crystal; case; method; remark; result
Fe + Br system (two neutral atoms in free space); b = 0 trajectory on the lowest electronic state found, as a function of relative translational energy; scalar-relativistic LDA; not checked against measurements; "minimum approach distance at an energy of 1000 eV 0.564 Å; minimum approach distance at an energy of 3000 eV 0.3923 Å"
an isolated pair of neutral H and Cs atoms; lowest electronic state found, head-on collision, by centre-of-mass energy; scalar-relativistic CCSD(T); not checked against measurements; "minimum approach distance at an energy of 1000 eV 0.214 Å; minimum approach distance at an energy of 3000 eV 0.1138 Å"
N + Cu system (two neutral atoms in free space); b = 0 trajectory on the lowest electronic state found, as a function of relative translational energy; scalar-relativistic MP2; not checked against measurements; "minimum approach distance at an energy of 1 eV 1.387 Å; minimum approach distance at an energy of 3 eV 1.299 Å; minimum approach distance at an energy of 10 eV 1.147 Å; minimum approach distance at an energy of 30 eV 0.959 Å; minimum approach distance at an energy of 100 eV 0.728 Å; minimum approach distance at an energy of 300 eV 0.544 Å"
an isolated pair of neutral Sn and W atoms; lowest electronic state found, head-on collision, by centre-of-mass energy; scalar-relativistic r²SCAN; "not checked against measurements; lacks spin-orbit coupling, which matters here"; "minimum approach distance at an energy of 1 eV 2.052 Å; minimum approach distance at an energy of 3 eV 1.947 Å; minimum approach distance at an energy of 10 eV 1.761 Å; minimum approach distance at an energy of 30 eV 1.531 Å; minimum approach distance at an energy of 100 eV 1.245 Å"